GGA-PBEsol run on tetragonal Ga9ZnMg2 [P4/mmm, #123] finished: density of states N(E) averaged over approximately EF ± 0.4 eV = 0.354 states/eV per atom
optB88-vdW run on orthorhombic Sn2Zn2CaBa [Imm2, #44] finished: density of states N(E) averaged over approximately EF ± 0.4 eV = 0.280 states/eV per atom
r2SCAN+SOC run on Ta2W3C5 [P-6m2], Nb substituting for Ta, 12.5% Nb finished: density of states N(E) averaged over approximately EF ± 0.4 eV = 0.397 states/eV per atom
GGA-PBEsol run on hexagonal AlAu2Y3Mg3 [P-62m, #189], neutral antisite aluminum on the gold sublattice, 27-atom host supercell finished: density of states N(E) averaged over approximately EF ± 0.4 eV = 0.622 states/eV per atom